Simulation summary

Compound & Symmetry & Case & Theory & Remark & Result \\
\hline
the reaction SiI3N(CH3)2* → SiI2N(CH3)2* + I* on Si-terminated HfSi(210) (axes b < c < a) & - & - & harmonic transition-state theory on r²SCAN+rVV10//rev-vdW-DF2 & the same calculation in rev-vdW-DF2 missed its lab check on barriers; an adsorbate has partly split; it probably has a faster way to split; further bonds break past the saddle & log10 of the forward rate constant in s⁻¹ (200 °C) 11.3; log10 of the forward rate constant in s⁻¹ (300 °C) 11.6; log10 of the forward rate constant in s⁻¹ (400 °C) 11.7 \\
non-crystalline In-Ga oxide of metal composition In:Ga = 1:1 & - & O atom (bonded to 2 In and 1 Ga; 3.55 Å from the defect) at an O vacancy with one H 4.3 Å away (charge -1; as H on metal; the missing O was bonded to 1 In and 2 Ga; the metals nearest to the vacant site are Ga at 1.6 Å, Ga at 1.7 Å, In at 1.8 Å, Ga at 2.7 Å and Ga at 4.2 Å) & HSE06 on r²SCAN geometries & such values missed their lab check; a learned potential made the glass; metals trap two of the electrons, and in HSE06 such forms are almost never as stable as charge +1 & quadrupole coupling C_Q of ¹⁷O 5.07 MHz \\
pristine β-Ga$_2$O$_3$(010) & - & band of the antisymmetric C-H stretch of CH3 bonded to Si (4 modes per cell) at the reacting site after the step SiMe3(NMe2) → SiMe3* + NMe2*, slab model with a cell area of 1.4 nm² & PBEsol & such values missed their lab check in r2SCAN+rVV10; the product may have lower forms & harmonic wavenumber (intensity-weighted mean) 3024 cm-1 \\
bare wurtzite ZnO(10-10) & - & reaction SiH(NMe2)3 → SiH(NMe2)2* + NMe2* (dissociative adsorption), 1.34 nm² cell & HSE06-D3(BJ)//r²SCAN+rVV10 & r2SCAN+rVV10 missed its lab check on barriers; a lower path may exist; crowded by its periodic images; the saddle may be that of another motion & activation barrier (from the adsorbed state) 0.34 eV; transition-state energy (relative to the separated reactants) -2.09 eV; reverse barrier 0.03 eV; overall barrier (largest rise from any state to a later one) 0.34 eV \\
organosilicate glass (SiCOH) with CH3/Si = 1/3 (Si$_{30}$C$_{10}$O$_{55}$H$_{30}$ model) & - & reaction Si-CH3 + HBr → Si-Br + CH4 of one molecule with one Si-CH3 bond, one 1.83 Å Si–C bond chosen for a low transition state, attacked Si bonded to 3 O and 1 C, leaving C bonded to 3 H and 1 Si at 110°, 110° and 112° to the bond, before the molecule arrives & r²SCAN+rVV10 & the glass is a bond-switching model & Bader charge of the attacked Si 3.17 e; Bader charge of the leaving C -0.77 e \\
wurtzite GaN & P63mc & Li on Ga's site next to Mg on Ga's site, charge -1, spin 1, about Cs symmetry, nucleus: Ga with 4 N at 1.92 to 1.96 Å, 1.92 Å from the atom with the most spin, mean of 2 alike & HSE06 & the isotropic part lacks core polarization & principal ⁶⁹Ga hyperfine value (smallest in size) -50.8 MHz; principal ⁶⁹Ga hyperfine value (middle in size) -51.2 MHz; principal ⁶⁹Ga hyperfine value (largest in size) -52.8 MHz \\
theta-Al$_2$O$_3$ & - & $\mathrm{N_{O}}$-$\mathrm{V_{Al}}$ pair, charge 0, spin 1, on the Al site with 4 O at a mean 1.77 Å and the O site with 3 Al at a mean 1.83 Å, about Cs symmetry, nucleus: Al with 4 O at 1.76 to 1.84 Å and 1 N at 2.30 Å, 2.3 Å from the atom with the most spin, mean of 2 alike & HSE06 & - & quadrupole coupling eQVzz/h of ²⁷Al 6.62 MHz; field-gradient asymmetry η 0.70; net spin on the atom (in its Voronoi cell) 0.012 electrons; net s spin on the atom (in its PAW sphere) -0.001 electrons; net p spin on the atom (in its PAW sphere) 0.002 electrons; net d spin on the atom (in its PAW sphere) 0.004 electrons \\
the gas-phase dissociation WHEt5 → WEt5 + H & - & - & ωB97M-V//ωB97X-D3(BJ) & not checked against measurements & bond dissociation energy at 0 K 2.14 eV \\
non-crystalline In-Ga oxide of metal composition In:Ga = 2:1 & - & In atom (bonded to 6 O; 3.45 Å from the defect) at an O vacancy (charge 0; the missing O was bonded to 3 In; nearest metals In at 1.6 Å, In at 1.9 Å, In at 2.3 Å, In at 3.3 Å and In at 3.5 Å) & HSE06 on r²SCAN geometries & such values missed their lab check, which had only other elements; a learned potential made the glass & quadrupole coupling C_Q of ¹¹⁵In 212 MHz \\
initially bare anatase TiO2(001), after replacing 5.5 O per nm² by S & - & 1.28 nm² cell & HSE06//r²SCAN+rVV10 & the starting surface has a lower form & highest occupied level of the slab's upper half (relative to vacuum) -7.40 eV; lowest unoccupied level of the slab's upper half (relative to vacuum) -5.51 eV \\
the gas-phase ligand exchange Sn(C2H5)2(CH3)2 + Zn(C2H5)2 → Sn(C2H5)3(CH3) + Zn(C2H5)(CH3) & - & - & transition-state theory with Eckart tunneling on ωB97M-V//ωB97X-D3(BJ) & not checked against measurements & log10 of the rate constant in cm³ molecule⁻¹ s⁻¹ (100 °C, high-pressure limit) -35.4; log10 of the rate constant in cm³ molecule⁻¹ s⁻¹ (200 °C, high-pressure limit) -31.5; log10 of the rate constant in cm³ molecule⁻¹ s⁻¹ (300 °C, high-pressure limit) -28.9; log10 of the rate constant in cm³ molecule⁻¹ s⁻¹ (400 °C, high-pressure limit) -27.0 \\
clean (110) InP & - & reaction Si2H6(g) → SiH3* + SiH3* (dissociative adsorption; SiH3 goes to the In atom and SiH3 to the P atom) at two top atoms that face each other across a trough (bare In and bare P), computational cell spanning 1.47 nm^2 & r²SCAN+rVV10 & - & Si-In distance at the transition state (a bond that the reaction forms) 2.93 Å; Si-P distance at the transition state (a bond that the reaction forms) 2.56 Å; Si-Si distance at the transition state (a bond that the reaction breaks) 2.59 Å \\
aqueous Si(OH)$_3$-CH$_2$Si(OH)$_3$ + HF$_2$⁻ reaction (Si-C bond broken, SiC or SiCO cluster model) & - & microsolvated by 3 extra waters, 1 mol/L etchant, associative route & r²SCAN-D4/SMD//B3LYP-D4 & this method missed its lab check & Gibbs energy barrier at 25 °C (largest rise from the reactants or any minimum reached first) 123.3 kJ/mol; log10 of the Eyring rate per bond in s⁻¹ (25 °C, 1 mol/L of etchant) -8.8 \\
ordered Hf$_{0.5}$Zr$_{0.5}$O$_2$ & Pc & $\mathrm{Rh_{Hf}}$ center, μ$_{tot}$(q = -4) = 1 μB, μ$_{tot}$(q = -5) = 0 μB, q = -5 in a metastable atomic configuration & DD-r²SCAN & it has rearranged away from the named sites; one charge is never the lowest (negative U); such values missed their lab check & relaxation energy (charge -4, from the geometry of charge -5) 1.17 eV; Huang Rhys factor (charge -4, from the geometry of charge -5) 41; effective phonon energy (charge -4, along the -4/-5 configuration coordinate) 24 meV; relaxation energy (charge -5, from the geometry of charge -4) 1.15 eV; Huang Rhys factor (charge -5, from the geometry of charge -4) 38; effective phonon energy (charge -5, along the -4/-5 configuration coordinate) 25 meV \\
wurtzite ZnO with Y on 8.33% of the cation sites and compensating vacancies on 4.17% of the cation sites & - & stress-free, one quasi-random Zn42Y4O48 cell, uniform polarization reversal through the layered hexagonal structure & r2SCAN & not checked against measurements & switching barrier 117.5 meV per formula unit; energy of the reversed state relative to the start, with the dopants left in place -2.1 meV per formula unit \\
polar Pca2₁ HfO$_2$ with cation-site fractions of 3.12% Al and 3.12% P & - & zero stress, one Hf$_{30}$AlPO$_{64}$ special quasirandom structure (SQS) & LDA & not checked against measurements; a more distorted form of the stress-free polar phase is lower & lattice constant a 5.188 Å; lattice constant b 4.968 Å; lattice constant c 4.995 Å \\
3C-GaP & - & $\mathrm{Ag_{Ga}}$ center & HSE06 & may be too deep & emission width at 300 K (electron capture at charge -1) 0.22 eV \\
bare (0001) surface of β-Si$_3$N$_4$ in a reconstructed form & - & one impact of a neutral 25 eV H atom, at normal incidence, lateral offsets 1.78 Å from N (0.8 Å down from the top) and 0.46 Å from Si (1.9 Å down from the top), surface at 0 K & r²SCAN molecular dynamics & not checked against measurements; one trajectory, not a mean & number of the slab's bonds left broken 0.00 \\
CdTe & F-43m & N on Te's site at the Cd core of the 30° Shockley partial, Burgers vector 1/6⟨112⟩, line along ⟨110⟩, glide plane (111), core structure: glide set, unreconstructed, one defect per 18.5 Å of line & r2SCAN & this method missed its lab check in Si; includes the potential of a charged line, which depends on the cell & binding energy to the dislocation (positive if they attract, charge -1) 0.69 eV \\
the aqueous oxidation of the Si-C bond of SiF3-CH2SiH3 (a cluster model of SiC or SiCO) by H2O2 & - & 3 further explicit waters, etchant at 1 mol/L, multistep oxidation & DLPNO-CCSD(T)/CBS//B3LYP-D4 plus ωB97M-V/SMD solvation & this method missed its lab check; the change with temperature is unreliable & log10 of the Eyring rate per bond in s⁻¹ (80 °C, 1 mol/L of etchant) -7.7 \\
non-crystalline In-Zn oxide of metal composition In:Zn = 1:1 & - & O atom (bonded to 2 In and 2 Zn; 3.13 Å from the defect) at an O vacancy (charge 0; the missing O was bonded to 3 In; nearest metals In at 2.0 Å, In at 2.3 Å, In at 2.6 Å, Zn at 3.2 Å and Zn at 3.3 Å) & HSE06 on r²SCAN geometries & such values missed their lab check; a learned potential made the glass; it may ionize in a larger cell & quadrupole coupling C_Q of ¹⁷O 2.84 MHz \\
CH$_3$OH(ads) → CH$_3$O(ads) + H(ads) on acetylacetonate-covered Ru(10$\bar{1}$5) (1.8 ligands/nm²) & - & 1.69 nm² cell, acac: acetylacetonate & rev-vdW-DF2 & not checked against measurements & reaction energy (each species adsorbed separately) -0.59 eV \\
hexagonal molybdenum phosphide (MoP) & P$\bar{6}$m2 & vacancy-assisted Ag migration, on the P sublattice, in a pair with one P vacancy & PBEsol on r²SCAN geometries & not checked against measurements & solute-vacancy binding energy (positive if they attract) 0.04 eV \\
CH3CH(CH3)NH adsorbed on Al-terminated Ni2Al3(10-11) & - & - & RPBE//rev-vdW-DF2 & the same calculation in rev-vdW-DF2 missed its lab check & formation energy (against CH4(g), NH3(g) and H2(g)) 1.38 eV \\